[HSE] C_O + H near the a-Al2O3/bixbyite-In2O3(001) interface, 2.5 Å into the bixbyite In2O3 from interface 1 (remark: one site in one model; one charge is only metastable; the passivant doesn't stay bonded at the defect; includes a wider rearrangement of the stack; an unsure charge correction; its depth differs with its charge; this method missed its lab check): EV-referenced ε(+7/+5) of bixbyite In2O3 = 2.93 eV